DFT results

r²SCAN run on Fr2RaAm2O7 (I4/mmm) finished: hole effective mass in the ab plane = 3.3 m0
r²SCAN run on MgRh2Si (Fm-3m) finished: shortest Mg–Rh bond length = 2.58 angstrom, shortest Rh–Si bond length = 2.58 angstrom
r²SCAN run on ZnAu2O4 (I41/amd) finished: m*_DOS (electrons) = 2.7 m0, conduction-band effective DOS at 300 K = 1.1e+20 cm^-3, gap to the next-higher conduction band = 0.16 eV, hole eff. mass = 2.0 m0, m_dh* = 1.9 m0, effective density of states in the valence band at 300 K = 6.4e+19 cm^-3
HSE run on Sr2CeZnS5 (Cmc21) finished: calculated energy gap = 1.8 eV